{"formula": "(La, H) co-doped rutile TiO2 (1 Ti-site La and 1 interstitial H in 16 f.u.)", "case": "lowest-energy configuration found, zero stress, space group P1", "xc": "r²SCAN+rVV10", "remark": "not checked against measurements; the rutile cell is partly reconstructed; the rutile cell can't hold a distortion that may lower it", "O contribution to the valence band maximum": 0.98, "CBM Ti fraction": 0.94, "CBM O fraction": 0.05}
{"formula": "a-GaZnO (Ga:Zn = 2:1)", "case": "O atom (bonded to 3 Ga at 1.87 to 1.93 Å) (the higher in coupling of 2 such), defect-free, melt-quenched sample 1", "xc": "HSE06 on r²SCAN geometries", "remark": "such values missed their lab check; a learned potential made the glass", "electric quadrupole coupling constant C_Q of the O-17 nucleus [MHz]": 5.88}
{"formula": "interstitial Cu in amorphous Ta39Al14N47", "case": "seeded in the largest open-volume sites and relaxed, site-averaged", "xc": "r2SCAN meta-GGA", "remark": "not checked against measurements; a learned potential made the glass", "formation energy with μ_Cu = E(bulk Cu) [eV]": 1.46}
{"formula": "gaseous HfCl(NH2)3", "case": "name: triamidochlorohafnium", "xc": "r²SCAN-D4//ωB97X-D3(BJ)", "remark": "not checked against measurements; the ion is at best metastable", "first VDE of the corresponding monoanion [eV]": 1.06}
{"formula": "clean Mo(110)", "case": "reaction Mo(C6H6)2 → C12H11Mo* + H* (by C-H scission) at a full inhibitor layer of acetylacetone (enol) (bound by Hacac → C5H7O2* + ½ H2; 3.3 per nm²), simulation cell cross-section 1.54 nm²", "xc": "r²SCAN+rVV10", "remark": "not checked against measurements; a spectator ligand has slipped on or left its metal; a structure isn't fully relaxed", "apparent barrier (transition state vs. separated reactants) [eV]": 2.69, "ΔE_TS, inhibited minus uninhibited surface, each at its best site [eV]": 6.04, "E(adsorbed products) − E(separated reactants) [eV]": 1.96}
{"formula": "clean RuAl(110) surface", "case": "C atom (bonded to H and 2 C, and to 2 Ru and Al of the surface; one of 3 alike) of intact adsorbed NiCp2, θ = 1.00 nm⁻²", "xc": "r²SCAN+rVV10", "remark": "partly dissociated, with a bond stretched by over 18%", "z coordinate relative to the highest non-hydrogen atom of the slab without adsorbate [Å]": 1.8}
{"formula": "pristine Cu2O(111)", "case": "ordered monolayer of the alcohol C8H18O (R-OH → RO* + H*, R = octyl, H* on a surface anion), packing density 4.84 molecules/nm², 3 per supercell", "xc": "rev-vdW-DF2", "remark": "not checked against measurements; a non-stoichiometric surface may be more stable; not every molecule is bonded to the surface; protons moved, so the layer isn't quite the equation's product; includes a rearrangement of the surface", "average reaction energy per adsorbate (uncoated surface and gas as reference, negative = favourable) [eV]": -1.65, "area-normalised energy of reaction between the uncoated substrate and the vapour (negative when exothermic) [eV/nm²]": -8.0}
{"formula": "W(110) with adsorbed H2S and no other surface species or termination layer", "case": "adsorbed as the whole molecule, 0.88 per square nanometre", "xc": "r²SCAN+rVV10", "remark": "at best metastable, as a reacted form is lower in r2SCAN+rVV10", "distortion energy of the surface on adsorption [eV]": 0.10, "ΔE_def of the adsorbate [eV]": 0.02, "interaction energy of adsorbate and substrate frozen in their adsorbed geometries [eV]": -1.53, "dispersion component of the adsorption energy from the nonlocal correlation functional [eV]": -0.25, "ΔE_ZPE on adsorption [eV]": 0.10, "largest harmonic wavenumber of the adsorbed species [1/cm]": 2431}
{"formula": "gas-phase dissociative ionization e⁻ + AlCl2(OiPr) → AlCl2 + OiPr⁺ (rearranged) + 2 e⁻", "xc": "ωB97M-V//ωB97X-D3(BJ)", "remark": "not checked against measurements", "thermodynamic threshold energy at 0 K [eV]": 10.50}
{"formula": "(0001)-oriented wurtzite-type AlN between Co(0001) electrodes at zero bias", "case": "8 cation planes thick, hcp Co strained to fit the film, abrupt single-domain model", "xc": "HSE06 band edges on the r²SCAN+rVV10 line-up", "remark": "this method missed its lab check; an electrode reconstructed", "electron Schottky barrier height with polarization pointing away from the interface [eV]": 2.95, "φ_Bn at the interface where P points from the film into the electrode [eV]": 3.10, "φ_Bp at the interface where P points from the electrode into the film [eV]": 2.72, "hole Schottky barrier height with polarization pointing toward the interface [eV]": 2.57}
{"formula": "amorphous In-Ga-Zn oxide (In:Ga:Zn = 5:1:6)", "case": "Ga atom (bonded to 4 O; 3.29 Å from the defect) at an O vacancy holding one H (charge -1; as H on metal; the missing O was bonded to 4 In; nearest metals In at 1.7 Å, In at 2.2 Å, In at 2.3 Å, In at 2.6 Å and In at 3.7 Å)", "xc": "HSE06 on r²SCAN geometries", "remark": "such values missed their lab check; a learned potential made the glass; it may ionize in a larger cell; metals trap two of the electrons, and in HSE06 such forms are almost never as stable as charge +1", "⁷¹Ga C_Q [MHz]": 14.3}
{"formula": "Si", "case": "H_i-Pd_Si pair, charge 0, spin 1/2, about C1 symmetry, nucleus: Si with 4 Si at 2.34 to 2.36 Å, 5.97 Å from the atom with the most spin", "xc": "DD-PBE0 on HSE06 geometries", "Voronoi spin population of the atom [electrons]": 0.035}
{"formula": "amorphous In-Ga-Zn oxide (In:Ga:Zn = 2:1:1)", "case": "12 non-hydroxyl O atoms (those within 4 Å of the defect) at interstitial H (charge +1; as a hydroxyl; nearest metals In at 2.4 Å, In at 2.5 Å, Ga at 2.6 Å, In at 2.8 Å and In at 3.0 Å)", "xc": "r2SCAN meta-GGA", "remark": "not checked against measurements; a learned potential made the glass; without the cell's charged background, about 0.2 eV higher per unit of positive charge", "mean initial-state O 1s core-level shift (CLS) in binding energy vs. the same atoms without the defect [eV]": 0.14}
{"formula": "a-InGaZnO4 obtained at a quenching rate of 270 K ps⁻¹", "case": "O atom (of a hydroxyl; neighbours Zn at 2.03 Å (which has 4 O), Zn at 2.07 Å (4 O), In at 2.33 Å (6 O); H at 0.965 Å; 0.97 Å from the defect) at interstitial H (charge +1; as a hydroxyl; nearest metals Zn at 2.6 Å, Zn at 2.6 Å, Zn at 2.7 Å, In at 2.9 Å and Ga at 3.1 Å)", "xc": "HSE06 ΔSCF on r²SCAN geometries", "remark": "a learned potential made the glass; without the cell's charged background, about 0.2 eV higher per unit of positive charge", "ΔE_B(O 1s) with respect to the pristine-film O average [eV]": 1.60}
{"formula": "otherwise H-terminated 4H-SiC(0001) with bilayer steps", "case": "reaction SiH3* + H* → SiH2* + H2(g) (elimination from an adsorbed fragment; the group's H leaves with the other site's H, and its Si atom bonds to that site) at an atom of a step's edge and the lower terrace's nearest (C-SiH3 and Si-H), periodic surface cell, 2.62 nm²", "xc": "HSE06-D3(BJ)//r²SCAN+rVV10", "remark": "not checked against measurements; a lower path may exist", "activation barrier relative to the start of the reaction pathway [eV]": 2.91, "backward barrier from the adsorbed products [eV]": 2.22}
{"formula": "dissociative attachment (e + Zn(NCO) → NCO⁻ + Zn, gas phase)", "xc": "B2GP-PLYP-D3(BJ)//ωB97X-D3(BJ)", "remark": "not checked against measurements", "thermodynamic threshold energy at 0 K [eV]": -1.52}
{"formula": "surface-hydroxylated α-Al2O3(0001) with bridge-bonded OH at an areal density of 15.3 nm⁻²", "case": "band of the Al-O stretch of OH bonded to two Al (mixed with the motion of the slab's own bonds; 3 modes per cell) at the reacting site after the step O-H* + HfI4 → O-HfI3* + HI, supercell cross-section 1.4 nm²", "xc": "DFT (PBEsol)", "remark": "such values missed their lab check in r2SCAN+rVV10; the product may have lower forms; less sure, as it couples to atoms that were held", "intensity-weighted average harmonic wavenumber [1/cm]": 666}
{"formula": "the asymmetric 46.4° grain boundary (12 -11 5)/(16 -3 -5) (Σ29) in fcc Rh", "xc": "r2SCAN meta-GGA", "areal excess volume [Å]": 0.28, "nearest-neighbour Rh–Rh spacing (minimum) [Å]": 2.40}
{"formula": "bare tetragonal SrTiO3(001), TiO2-ended", "case": "etch step Cl2(g) → Cl (on 1 O and 1 Ti) + Cl (on 1 Ti) (Cl2 breaking its Cl-Cl bond), 1.21 nm² cell", "xc": "transition-state theory on rev-vdW-DF2//r²SCAN+rVV10", "remark": "not checked against measurements; a lower path may exist", "log10 of the reaction rate per free site (s⁻¹) from the gas at 1 Torr and 250 °C": 4.2, "log10 of the reaction rate per free site (s⁻¹) from the gas at 1 Torr and 600 °C": 3.3, "common logarithm of the elementary-step rate constant in s⁻¹ at 25 °C, referenced to the adsorbed state": 7.0, "common logarithm of the elementary-step rate constant in s⁻¹ at 250 °C, referenced to the adsorbed state": 9.1, "common logarithm of the elementary-step rate constant in s⁻¹ at 600 °C, referenced to the adsorbed state": 10.3}
{"formula": "parallel bilayer of CdI2-type ZnCl2 on H-MoTe2 in AbA BcA stacking", "case": "stacking sequence read from the bottom up, capital letters denote anions, lattice-matched by strain", "xc": "rev-vdW-DF2", "remark": "not checked against measurements", "VB edge position relative to E_vac on the upper side [eV]": -4.996, "vacuum-aligned CBM (top-side vacuum reference) [eV]": -3.866}
{"formula": "gas-phase dissociative ionization e⁻ + OiPr → iPr + O⁺ + 2 e⁻", "case": "parent molecule: isopropoxyl radical", "xc": "CCSD(T)//ωB97X-D3(BJ)", "remark": "not checked against measurements", "thermodynamic threshold energy at 0 K [eV]": 17.37}
{"formula": "single Cu adatom at an A step (with a square microfacet) of fcc Co(111)", "xc": "RPBE", "remark": "the same calculation in r2SCAN+rVV10 missed its lab check on barriers", "hopping activation energy on the upper side of the step, on the terrace [eV]": 0.069, "hop barrier for an adatom attached at the step's foot, moving along the step [eV]": 0.254, "activation energy for hopping down over the step edge, starting at the upper edge [eV]": 0.478, "Ehrlich–Schwoebel barrier for hopping (step-descent saddle energy minus terrace saddle energy) [eV]": 0.410, "activation energy for step descent via the exchange mechanism, starting at the upper edge [eV]": 0.547, "Ehrlich–Schwoebel barrier for exchange (step-descent saddle energy minus terrace saddle energy) [eV]": 0.479}
{"formula": "wurtzite GaN with 8.33% Ca and 8.33% Si on the cation sublattice", "case": "fully relaxed, one Ga40Ca4Si4N48 SQS, uniform switching through the layered hexagonal (P6_3/mmc) structure", "xc": "r2SCAN meta-GGA", "remark": "the same calculation in r2SCAN+rVV10 missed its lab check; real films switch at far lower fields", "forward intrinsic coercive field (maximum-slope estimate from the switching path) [MV/cm]": 43.3, "ideal coercive field from the steepest point of the switching energy profile, backward [MV/cm]": 45.1}
{"formula": "the second intermediate in the aqueous cleavage of the Si-C bond of Si(OH)3-CH(SiH3)2 (a cluster model of SiC or SiCO) by acid hydrolysis with H3O⁺", "case": "3 further explicit waters, etchant at 1 mol/L, dissociative path; at this point: with the bond broken and nothing in its place", "xc": "ωB97M-V/SMD//B3LYP-D4", "IAO charge on the central Si atom [e]": 1.91, "IAO-derived partial atomic charge on the C being displaced [e]": -1.09}
{"formula": "amorphous In-Ga-Zn oxide (In:Ga:Zn = 1:4:1)", "case": "Ga atom (neighbours O at 1.78, 1.82 and 1.83 Å; nearest metal Ga at 3.18 Å; 2.06 Å from the defect) at an O vacancy (charge +1; the missing O was bonded to 3 Ga; nearest metals Ga at 1.7 Å, Ga at 2.1 Å, Ga at 2.4 Å, Ga at 3.4 Å and In at 3.6 Å)", "xc": "HSE06 on r²SCAN geometries", "remark": "a learned potential made the glass; this form is never the stable one in HSE06", "l = 0 component of the spin population in the atom's PAW augmentation sphere [electrons]": 0.043, "on-site p spin magnetisation within the PAW radius [electrons]": 0.059, "on-site d spin population (PAW sphere) [electrons]": 0.009}
{"formula": "first intermediate in the aqueous cleavage of the Si-N bond of Si(SiH3)(NH2)2-NHSiH3 (a cluster model of silicon-rich nitride) by F⁻", "case": "3 further explicit waters, etchant at 1 mol/L, associative path; at this point: adduct", "xc": "ωB97M-V/SMD//B3LYP-D4", "Si-N WBO (bond to leaving group)": 0.74, "IAO charge on the central Si atom [e]": 1.47, "IAO-derived partial atomic charge on the N being displaced [e]": -1.17, "Si-F Wiberg bond order (new bond)": 0.36}
{"formula": "non-crystalline In–Ga–Zn oxide with [In]:[Ga]:[Zn] = 2:1:2", "case": "O atom (bonded to 2 In, 1 Ga and 1 Zn at 1.90 to 2.37 Å), defect-free, melt-quenched sample 4", "xc": "HSE06 on r²SCAN geometries", "remark": "such values missed their lab check; a learned potential made the glass", "electric quadrupole coupling constant C_Q of the O-17 nucleus [MHz]": -2.83}
{"formula": "gas-phase dissociation Cr(acac)3 → Cr(acac)2 + acac", "case": "acac: acetylacetonato", "xc": "r²SCAN-D4//ωB97X-D3(BJ)", "remark": "not checked against measurements", "0 K bond dissociation energy [eV]": 3.61}
{"formula": "polar orthorhombic HfO2 (S.G. 29, Pca21), 6.25% O site vacancies, uncompensated", "case": "fully relaxed (zero stress), Hf32O60 supercell, single ferroelectric domain, Voigt axes 1 ∥ long lattice vector and 3 ∥ P counted from fluorite", "xc": "r²SCAN+rVV10", "remark": "not checked against measurements", "33 component of the piezoelectric strain tensor d [pm/V]": -4.9, "31 component of the piezoelectric strain tensor d [pm/V]": -1.4, "32 component of the piezoelectric strain tensor d [pm/V]": -1.8, "15 component of the piezoelectric strain tensor d [pm/V]": -1.3, "24 component of the piezoelectric strain tensor d [pm/V]": 7.1, "d33,f of a substrate-clamped film along the c axis [pm/V]": -6.01}
{"formula": "aqueous protolysis reaction [Au(NH3)2(H2O)2]³⁺ ⇄ [Au(NH3)2(OH)(H2O)]²⁺ + H⁺", "xc": "PBE0-D3(BJ)/SMD//B3LYP-D4 with 12 explicit outer waters", "remark": "the same calculation in ωB97M-V/SMD missed its lab check; the method's mean absolute error on like measurements is 2.2 log units; a structure keeps a stray imaginary mode", "negative base-10 logarithm of the acid dissociation constant at 25 °C": -2.8}
{"formula": "non-crystalline In–Ga–Zn oxide with [In]:[Ga]:[Zn] = 3:1:2", "case": "O atom (bonded to 2 In and 1 Ga; 2.76 Å from the defect) at interstitial H (charge -1; as a hydroxyl; nearest metals Ga at 2.5 Å, In at 2.8 Å, Zn at 2.8 Å, Zn at 3.2 Å and Ga at 3.3 Å)", "xc": "r2SCAN meta-GGA", "remark": "such values missed their lab check; a learned potential made the glass; it may ionize in a larger cell; metals trap two of the electrons, and in HSE06 such forms are almost never as stable as charge +1", "electric quadrupole coupling constant C_Q of the O-17 nucleus [MHz]": -5.26, "quadrupole asymmetry parameter η": 0.86}
{"formula": "monoclinic P21/c ZrO2 with 3.12% cation-site Be doping and 1.56% of O sites vacant for charge compensation", "case": "epitaxially strained to the (001) plane of the polar phase at -2% biaxial strain, in its own lowest-energy orientation, single Zr31BeO63 SQS", "xc": "r²SCAN+rVV10", "mean net Bader charge of Be [e]": 1.76, "mean net Bader charge of Zr [e]": 2.67, "mean net Bader charge of O [e]": -1.34}